Simulation summary

Calculations on Ta54F [P4/mmm] (no spin) with DFT (r2SCAN) yield an atomic volume of 17.9 A^3/atom.

Calculations on Nb₂Se [P4/nmm] (no spin) with r2SCAN+D4 yield a mass per unit volume of 7.62 g/cm^3 and a density of states at the Fermi level of 0.627 per eV per atom.

Calculations on NiPt3 [R-3m] with DFT (r2SCAN) yield a formation energy per atom of -0.10 eV per atom.

Calculations on the (110) surface of jeppeite (K2Ti6O13) [C2/m] with DFT (r2SCAN) yield a surface formation energy of 0.80 J m-2.

Calculations on the (111̄) Au₄HfMg surface [C2/m] with DFT (r2SCAN) yield a surface formation energy of 1.39 J m-2.

Calculations on RhIn₇Hg₁₆Ag₈Se₃₂ [P1] with r2SCAN+rVV10 yield a largest local moment of 0.88 μB, a magnetization of 0.00 T, a Fermi-level spin polarization magnitude of 0.00 % and a FM stabilisation energy against the most favourable competing order of -6 meV per magnetic atom.

With r2SCAN+rVV10, we obtain for Sn₈Zn₃Cd₄CrSb₁₆ [I4̄] a magnetization M of 0.12 μ_B/atom.

Calculations on the (130) Y₄TeS₂ surface [Cmcm] with r2SCAN+rVV10 yield a vacuum work function of 2.84 eV.

Calculations on the (011̄2) Al₂C₃N₆ surface [R3̄c] with r2SCAN+rVV10 yield a surface formation energy of 0.69 J m-2.

With DFT (r2SCAN), we obtain for the (210) surface of cubic CaSiO3 perovskite [Pm-3m] a surface formation energy of 1.03 J m-2.

Calculations on Sn₂Ca₃O₇ [Cmc2₁] with G₀W₀@r2SCAN yield a computed difference between the direct and fundamental G0W0 band gaps without excitonic effects of 0.06 eV.

With r2SCAN+rVV10, we obtain for CsAsBr4 [C2/m] a magnetization M of 0.00 μ_B/atom.

With r2SCAN+U, we obtain for Zn₂FeP₂O₈ [P2₁/c] a shear modulus of elasticity of 29 GPa and an elastic modulus of 78 GPa.

With DFT (r2SCAN), we obtain for the (201) NbTi₃C₄ surface [Cmmm] a surface formation energy of 1.63 J m-2.

With DFT (r2SCAN), we obtain for Ti₂Sc₂N₃ [C2/m] an atomic volume of 11.9 A^3/atom.

Calculations on the (20-1) surface of Sc3CoGa3 [C2/m] with RPBE yield a DFT-RPBE adsorption energy E_ads of H of -0.48 eV, a *OH adsorption energy ΔE from RPBE of -1.37 eV and a RPBE-calculated ΔE_ads(H) − ΔE_ads(OH) of 0.89 eV.

Calculations on the (100) TaZr₃N₂ surface [Cmcm] with DFT (r2SCAN) yield a surface formation energy of 2.29 J m-2.

Calculations on A15 Nb3Ge [Pm-3n] with hybrid DFT (HSE06) yield a computed bandgap of 0.00 eV. Experimentally, Nb3Ge (Pm-3n) has a band gap of 0 eV (A15, a metal, no gap).

With G₀W₀@r2SCAN, we obtain for Nb₄Ti₃Ba₈O₂₄ [P3̄m1] a computed electronic energy gap E_g in the G0W0 approximation of 3.67 eV.

Calculations on Ti₂HfC₂ [C2/c] with DFT (r2SCAN) yield an atomic volume of 13.0 A^3/atom.

Calculations on SrPt2As2 [P21/c] with r2SCAN+rVV10 yield a shear modulus of elasticity of 35 GPa and an elastic modulus of 94 GPa.

Calculations on a neutral nitrogen vacancy defect in Ta₂HfN₄ [Cmcm] (N-rich) with DFT (r2SCAN) yield an E_f of 2.11 eV.

With DFT (r2SCAN), we obtain for CaZn2AlSi [Imm2] a formation energy per atom of -0.37 eV per atom.

Calculations on FeIr5 [C2/m] with revTPSS yield a mass per unit volume of 20.67 g/cm^3 and a density of states at the Fermi level of 0.85 per eV per atom.

Calculations on Ta₃HoO₉ [P2₁/m] (gap: HSE06, wavelength: 589, thickness: 500) with r2SCAN with independent particles and HSE06's gap, where absorption reaches 1 per μm (remark: by direct transitions alone, 0.16 eV above the indirect gap) yield an optical absorption edge taken at α = 1 μm⁻¹ of 5.11 eV.

With DFT (r2SCAN), we obtain for the (332) CuAl2-type dimolybdenum boride surface a surface formation energy of 3.26 J m-2.

Calculations on AgErSe₂ [P2₁2₁2₁] with r2SCAN+rVV10 yield a mass per unit volume of 7.54 g/cm^3 and an E_hull (compound itself excluded from the hull) of 11 meV/atom. When it is measured, the density is 7.32 g/cm³ (orthorhombic, AgErSe2 type, X-ray density).

With band alignment in G0W0 (on r2SCAN's bands), we obtain for the (110) tetragonal thallium indium ditelluride surface [I4/mcm] (remark: about 1.0 eV more on a face of like energy) an ionisation energy of the most stable surface (G₀W₀) of 5.02 eV and a G0W0 electron affinity of 3.84 eV.

With DFT (r2SCAN), we obtain for a neutral oxygen vacancy defect in lithium niobate-type zinc metagermanate a change in total cell magnetization due to one vacancy of 0.00 μB.

With DFT (r2SCAN), we obtain for Hg3TeS2 [C2] a mass per unit volume of 7.71 g/cm^3, an E_hull (compound itself excluded from the hull) of 30 meV/atom and a cohesive energy of the solid of 1.78 eV per atom.

With DFT (r2SCAN), we obtain for Ni₂YSi₂ [I4/mmm] a magnetization M of 0.00 μ_B/atom.

Calculations on Zn₂CdS₃ [C222₁] with hybrid DFT (HSE06) yield a computed lowest direct bandgap of 2.82 eV.